{"formula": "TlFeMo2O8 (thallium iron molybdenum oxide)", "sg": "P-3m1", "xc": "DFT-r2SCAN", "net magnetic moment μ [μB per atom]": 0.42}